Calculated properties

| Compound | Case | Functional | Remark | Result |
|---|---|---|---|---|
| SiGe (F-43m) with Sb on 3.12% of the Si sites (7.3×10²⁰ cm⁻³) | ordered alloy, periodic array of neutral dopants, at the undoped r2SCAN lattice, no spin-orbit coupling | TASK on r2SCAN geometries | the same calculation in HSE06 missed its lab check | Fermi level position above the VBM 1.303 eV; optical (conductivity) effective mass of electrons 0.359 m0; unscreened plasma frequency 1.68 eV |
| Te-doped GaAs (F-43m, 6.9×10²⁰ cm⁻³, 3.12% of As sites substituted) | periodically repeated neutral dopants, lattice constants fixed at the undoped r2SCAN values, no SOC | HSE06 on r2SCAN geometries | this method missed its lab check; the sampled k-points may miss some valleys | Fermi level position above the VBM 2.036 eV; increase in the optical gap ΔE_g,opt 0.787 eV; optical (conductivity) effective mass of electrons 0.195 m0; unscreened plasma frequency 2.20 eV |
| In₂O₃ (Ia-3) doped on In sites at an atomic ratio Ge/(Ge + In) = 6.25% (1.9×10²¹ cm⁻³) | neutral dopant in a periodic supercell, site coordinated by 6 O, undoped r2SCAN lattice parameters, site symmetry -3, without SOC | DFT-r2SCAN | the same calculation in HSE06 missed its lab check; another form is close in energy, and other methods may prefer it | Fermi level position above the VBM 3.205 eV; increase in the optical gap ΔE_g,opt 1.582 eV; optical (conductivity) effective mass of electrons 0.465 m0; unscreened plasma frequency 2.38 eV |
| ZnO:F (P63mc, [F] = 2.6×10²¹ cm⁻³, 6.25% of O sites) | periodically repeated neutral dopants, lattice constants fixed at the undoped r2SCAN values, no SOC | HSE06 on r2SCAN geometries | this method missed its lab check | Fermi level position above the VBM 3.922 eV; increase in the optical gap ΔE_g,opt 1.646 eV; optical (conductivity) effective mass of electrons 0.539 m0; unscreened plasma frequency 2.60 eV |
| InGaZnO4 (R3m) with Si on 11.1% of the Zn sites (1.4×10²¹ cm⁻³) | crystal with Ga and Zn in separate layers, periodic array of neutral dopants, at the undoped r2SCAN lattice, no spin-orbit coupling | TASK on r2SCAN geometries | the same calculation in HSE06 missed its lab check | Fermi level position above the VBM 4.429 eV; increase in the optical gap ΔE_g,opt 1.763 eV; optical (conductivity) effective mass of electrons 0.642 m0; unscreened plasma frequency 2.42 eV |
| cubic SiC (3C, F-43m) with 6.25% of the silicon atoms replaced by antimony (3.0×10²¹ cm⁻³) | periodically repeated neutral dopants, lattice constants fixed at the undoped r2SCAN values, no SOC | TASK on r2SCAN geometries | the same calculation in HSE06 missed its lab check | Fermi level position above the VBM 2.911 eV; optical (conductivity) effective mass of electrons 0.388 m0; unscreened plasma frequency 3.28 eV |
| c-Ge (Fd-3m) at a substitutional Bi doping level of 2.0×10²⁰ cm⁻³ (atomic fraction 0.463%) | neutral dopants on a regular lattice, r2SCAN cell of the dopant-free crystal, SOC off, L valley used for the CBM | TASK on r2SCAN geometries | the same calculation in HSE06 missed its lab check; the sampled k-points may miss some valleys | Fermi level position above the VBM 0.948 eV; increase in the optical gap ΔE_g,opt 0.263 eV; optical (conductivity) effective mass of electrons 0.147 m0; unscreened plasma frequency 1.38 eV |
| c-Ge (Fd-3m) at a substitutional Sb doping level of 2.0×10²⁰ cm⁻³ (atomic fraction 0.463%) | neutral dopants on a regular lattice, r2SCAN cell of the dopant-free crystal, SOC off, L valley used for the CBM | DFT-r2SCAN | the same calculation in HSE06 missed its lab check; the sampled k-points may miss some valleys | Fermi level position above the VBM 0.655 eV; increase in the optical gap ΔE_g,opt 0.296 eV; optical (conductivity) effective mass of electrons 0.136 m0; unscreened plasma frequency 1.43 eV |
| InGaZnO₄ (space group R3m) doped with 3.1×10²¹ cm⁻³ Sn on 25% of the Ga sites | Ga/Zn layer-ordered crystal, periodic neutral dopants, pristine r2SCAN cell, no SOC | TASK on r2SCAN geometries | the same calculation in HSE06 missed its lab check; the Fermi level is uncertain | Fermi level position above the VBM 3.949 eV; increase in the optical gap ΔE_g,opt 1.287 eV |
| InGaZnO₄ (space group R3m) doped with 1.4×10²¹ cm⁻³ Sb on 11.1% of the Zn sites | Ga/Zn layer-ordered crystal, periodic neutral dopants, pristine r2SCAN cell, no SOC | LAK on r2SCAN geometries | the same calculation in HSE06 missed its lab check | Fermi level position above the VBM 3.541 eV; increase in the optical gap ΔE_g,opt 1.574 eV; optical (conductivity) effective mass of electrons 0.516 m0; unscreened plasma frequency 1.91 eV |
| heavily nitrogen-doped 3C-SiC (F-43m) with 0.926% carbon-site substitution (4.5×10²⁰ cm⁻³) | periodically repeated neutral dopants, lattice constants fixed at the undoped r2SCAN values, no SOC | LAK on r2SCAN geometries | the same calculation in HSE06 missed its lab check | Fermi level position above the VBM 2.400 eV; optical (conductivity) effective mass of electrons 0.338 m0; unscreened plasma frequency 1.35 eV |
| SnO2 (P42/mnm) with Ta on 6.25% of the Sn sites (1.7×10²¹ cm⁻³) | periodic array of neutral dopants, at the undoped r2SCAN lattice, no spin-orbit coupling | DFT-r2SCAN | the same calculation in HSE06 missed its lab check; the Fermi level is uncertain | Fermi level position above the VBM 3.390 eV; increase in the optical gap ΔE_g,opt 1.840 eV |
| SnO₂ (tetragonal, P42/mnm) with 2.08% Br occupancy of the O site (1.1×10²¹ cm⁻³) | periodic array of neutral dopants, at the undoped r2SCAN lattice, site symmetry m, no spin-orbit coupling | TASK on r2SCAN geometries | the same calculation in HSE06 missed its lab check; another form is close in energy, and other methods may prefer it | Fermi level position above the VBM 3.844 eV; increase in the optical gap ΔE_g,opt 1.386 eV; optical (conductivity) effective mass of electrons 0.414 m0; unscreened plasma frequency 1.96 eV |
| Si-doped InAs (F-43m, 5.6×10²⁰ cm⁻³, 3.12% of In sites substituted) | non-SOC calculation, ordered array of charge-neutral dopants, undoped r2SCAN+rVV10 cell parameters | DFT-r2SCAN | the same calculation in HSE06 missed its lab check; the Fermi level is uncertain; the sampled k-points may miss some valleys | Fermi level position above the VBM 1.380 eV; increase in the optical gap ΔE_g,opt 1.364 eV |
| β-Ga2O3 (C2/m) with Si on 8.33% of the Ga sites (3.2×10²¹ cm⁻³) | periodic array of neutral dopants, site beside 4 O, at the undoped r2SCAN lattice, no spin-orbit coupling | TASK on r2SCAN geometries | the same calculation in HSE06 missed its lab check | Fermi level position above the VBM 5.756 eV; increase in the optical gap ΔE_g,opt 1.703 eV; optical (conductivity) effective mass of electrons 0.608 m0; unscreened plasma frequency 2.68 eV |
| tellurium-doped Si₃Ge (P-4m2) with [Te_Ge] = 1.5×10²¹ cm⁻³ (12.5% of that sublattice) | ordered alloy, neutral dopants in a periodic supercell, undoped r2SCAN lattice parameters, without SOC | HSE06 on r2SCAN geometries | this method missed its lab check; the Fermi level is uncertain; the sampled k-points may miss some valleys | Fermi level position above the VBM 1.352 eV |